Calculated properties

- Si dangling bond (backed by three O) near the interface of nitrided SiO2 on Si0.75Ge0.25(110) strained to Si, a-SiO2 side of interface 1, d = 6.1 Å: HSE06 (remark: one site in one model; this method missed its lab check) ε(+1/0) − E_VBM, Si0.75Ge0.25 0.09 eV
- gas-phase reaction Si(CF3)(OMe)3 → Si(CF3)(OMe)2 + OMe: a collision-limit estimate on PBE0-D3(BJ) (remark: not checked against measurements) upper limit of log10 k∞ (k∞ in s⁻¹) at 200 °C -33.2, upper limit of log10 k∞ (k∞ in s⁻¹) at 300 °C -23.9, upper limit of log10 k∞ (k∞ in s⁻¹) at 400 °C -17.4
- Si2N2O in Cmc21, Al on Si's site next to a vacancy of N, charge -1, spin 1/2, about C1 symmetry, nucleus: O with 2 Si at 1.62 to 1.65 Å, 1.65 Å from the atom with the most spin: HSE06 isotropic ¹⁷O HFCC -26.4 MHz, ¹⁷O dipolar hyperfine coupling T (A∥ = a_iso + 2T) -5.93 MHz, quadrupolar coupling constant χ of oxygen-17 -5.13 MHz, asymmetry of the EFG tensor 0.18, Voronoi atomic spin population ρ 0.036 electrons, PAW-sphere s spin population of the atom 0.003 electrons
- gaseous SnMe3(SMe), name: (methanethiolato)trimethyltin: PBE0-D3(BJ)//ωB97X-D3(BJ) (remark: not checked against measurements; the ion is at best metastable) AEA -0.09 eV, vertical detachment energy (VDE) of the anion 1.31 eV
- indium-doped wurtzite GaN (4.17% of cation sites), unstressed, disorder represented by a single Ga46In2N48 quasirandom cell: PBEsol (remark: not checked against measurements) a-axis length 3.197 Å, lattice constant c 5.208 Å
- low quartz (silicon(IV) oxide), substitutional Nb impurity at the Si site, charge 0, spin 1/2, about C2 symmetry, nucleus: O with 1 Si at 1.61 Å and 1 Nb at 1.89 Å, 1.89 Å from the atom with the most spin, mean of 2 alike: DD-PBE0 on HSE06 geometries isotropic ¹⁷O HFCC 1.22 MHz, ¹⁷O dipolar hyperfine coupling T (A∥ = a_iso + 2T) -7.19 MHz, quadrupolar coupling constant χ of oxygen-17 -3.16 MHz, Voronoi atomic spin population ρ 0.052 electrons
- pre-reaction complex for the gas-phase abstraction reaction Al(CH3)2Cl + H → Al(CH3)2 + HCl, spin multiplicity 2: ωB97X-D3(BJ) aluminum–chlorine distance for the bond that the reaction cleaves 2.12 Å, MBO(Al–Cl) for the bond broken during the reaction 1.10, hydrogen–chlorine distance for the bond that the reaction forms 3.15 Å, H–Cl Mayer BO (bond made in the reaction) 0.00
- gas-phase reaction SiMe3(NC4H8) + NH3 → SiMe3(NH2) + pyrrolidine, NC4H8: pyrrolidino: ωB97M-V//PBE0-D3(BJ) (remark: not checked against measurements) molar enthalpy of reaction, Δ_rH_m, at 298 K 7.9 kJ/mol, reaction Gibbs energy, ΔrG, at T = 298 K and p = 1 bar -1 kJ/mol, reaction Gibbs energy, ΔrG, at T = 500 K and p = 1 bar -8 kJ/mol, reaction Gibbs energy, ΔrG, at T = 700 K and p = 1 bar -16 kJ/mol
- bare Mo(110) surface, surface Mo atom (bonded to 10 Mo, and to Br and Hf of the adsorbate; level with the adsorbate-free surface's top heavy atom; one of 4 alike) beside intact adsorbed HfBr4, surface coverage 0.89 nm⁻²: r²SCAN on r²SCAN+rVV10 geometries (remark: partly dissociated, with a bond stretched by over 18%) Bader atomic charge q(Mo) in the electronic ground state -0.02 e, Bader charge on core-ionised Mo, counting the hole's positive charge -0.47 e, spread of initial-state Mo 3d5/2 binding-energy shifts over like sites (maximum minus minimum) 0.31 eV
- the gas-phase dissociation Ga(SiH3) → Ga + SiH3: CCSD(T)//ωB97X-D3(BJ) (remark: not checked against measurements) BDE at 0 K 2.24 eV
- polar orthorhombic (Pca21) ZrO2 with Si on 6.25% of the cation sites, with the dopants filling adjacent cation planes in turn, normal to the polar phase's b axis, stress-free, Zr30Si2O64 cell, single domain, axis 1 the long one and 3 along the polarization as counted from fluorite: LDA (remark: not checked against measurements) piezoelectric tensor component d33 -5.8 pm/V, piezoelectric tensor component d31 -1.1 pm/V, piezoelectric tensor component d32 -2.9 pm/V, piezoelectric tensor component d15 -2.4 pm/V, piezoelectric tensor component d24 12.2 pm/V, effective thin-film piezoelectric constant d33,f, clamped in plane, along c -7.07 pm/V
- AlMe2Cl adsorbed on bare β-Ga2O3(010), molecular adsorption, coverage 0.73 nm⁻²: r²SCAN+rVV10 (remark: the surface is metastable, as it has a lower form; at best metastable, as a reacted form is lower in r2SCAN+rVV10) closest bonding distance of adsorbate Cl to surface Ga 2.28 Å, closest bonding distance of adsorbate C to surface Ga 2.07 Å, closest bonding distance of adsorbate Al to surface O 1.79 Å, maximum adsorption-induced Al–C bond length change 0.346 Å, maximum adsorption-induced Al–Cl bond length change 0.292 Å